When TlUCl4 in C2/c is calculated with r2SCAN+U, the Bader volume averaged over Tl sites is 31.8 Å³, the Bader volume averaged over U sites is 20.1 Å³ and the Bader volume averaged over Cl sites is 30.8 Å³.

When KHfCO7P in No. 4 is calculated with DFT-HSE06, the theoretical direct band gap is 6.84 eV, the theoretical band gap including spin-orbit coupling is 6.84 eV and the theoretical E_g^dir (with SOC) is 6.84 eV.

We ran r2SCAN+U on the potassium iron oxide K2FeO3 in No. 15 and found that its magnetic moment per atom is 0.00 Bohr magnetons per atom.

When ZrMoSi in I4/mmm is calculated with DFT-r2SCAN, the imaginary part of the dielectric constant due to interband transitions at 0.5 eV is 50, the imaginary part of the dielectric constant due to interband transitions at 0.75 eV is 42, the imaginary part of the dielectric constant due to interband transitions at 1 eV is 36, the imaginary part of the dielectric constant due to interband transitions at 1.25 eV is 34, the imaginary part of the dielectric constant due to interband transitions at 1.5 eV is 32 and the imaginary part of the dielectric constant due to interband transitions at 2 eV is 25.